DFT results

- C8H6ClNO [P21/c]: r2SCAN+rVV10 volume 10.4 Å³ per atom
- Cl₁₄Fe₃Tl₆ [P1, #1]: r2SCAN+U+rVV10 nearest neighbours (Fe–Cl) 2.20 Å, nearest neighbours (Tl–Cl) 3.01 Å
- Te3Se [C2/m]: r2SCAN+rVV10 field gradient Vzz (Se) -29.1 ×10²¹ V/m², field gradient's asymmetry (Se) 0.23
- C₁₇H₁₅ClO₃S [P-1, #2]: r2SCAN+rVV10 mean Bader basin volume (C) 10.1 Å³, mean Bader basin volume (H) 6.4 Å³, mean Bader basin volume (O) 16.9 Å³, mean Bader basin volume (S) 6.7 Å³, mean Bader basin volume (Cl) 29.9 Å³
- Sc₃Sn [P6₃/mmc, #194]: r²SCAN mean Bader basin volume (Sc) 17.0 Å³, mean Bader basin volume (Sn) 40.2 Å³
- Hf2Co [I4/mcm]: r²SCAN (remark: metallic, and in good metals electrons carry most of the heat) electronic thermal conductivity by Wiedemann Franz at 300 K 8.8 W/(m K), bulk over shear modulus 3.19, longitudinal sound speed 3.80 km/s, transverse sound speed 1.79 km/s, mean sound speed 2.01 km/s, Debye temperature 229 K, minimum lattice thermal conductivity 0.60 W/(m K)
- HfIn₃Mg₂ [Cmmm, #65]: r²SCAN shear modulus 41.6 GPa, Young's modulus 104 GPa, Poisson ratio 0.25, density 7.36 g/cm³, hydrostatic bulk modulus 69.9 GPa, universal anisotropy index 0.11
- Au₅Mg₆Rh [Cmmm, #65]: r²SCAN unscreened plasma energy of free electrons 7.16 eV, least unscreened plasma energy over polarisations 6.79 eV, plasmonic quality −ε1/ε2 at 633 nm 1.1, sunlight absorbed by an opaque piece 20 %, daylight through a 10 nm film 24 %, width of hyperbolic range 0.00 eV